According to r2SCAN with HSE06 band edges, a substitutional Ce impurity at the Al site in Al7BN8 (No. 8) (an ordered alloy, on the 4b site with 4 N neighbours at a mean 1.90 Å) (remark: not checked against measurements) has a most positive stable charge of 2 e.